Computed values

crystal, symmetry, case, method, remark, result
LiCo2GaO4, I-42m, -, SCAN+rVV10, -, largest spin moment on one atom 2.555 μB
Ag4Ti2S2Te3Se, P1, -, PBEsol, -, density 5.953 g/cm³; mean distance to the nearest neighbour 2.434 Å; lattice constant a 6.884 Å; lattice constant b 6.987 Å; lattice constant c 7.025 Å; mean distance from the Ti site to its 4 nearest neighbours 2.427 Å
Au-Li compound Au3Li, P4/mmm, on the lattice of Au3Zn, r2SCAN+SOC, doubtful, mean Fermi velocity 9.024 10⁵ m/s
Pd-Ag-Zn compound Pd2AgZn, P4/mmm, -, r2SCAN, doubtful, mean Fermi velocity 10.24 10⁵ m/s
Sr2CaSbBr3, P4/mmm, -, r2SCAN, -, static dielectric constant 15.2
hafnium copper silicide HfCuSi2, P4/nmm, +2.4% biaxial strain in the (001) plane, r2SCAN+SOC, -, volume 15.4 Å³/atom
zinc scandium sulfide ZnScS2, R-3m, -, HSE06, -, elastic Debye temperature 413.6 K
Li-Ca-Ru-Ga compound LiCa3Ru2Ga6, R3m, -, PBEsol, -, bulk modulus 84 GPa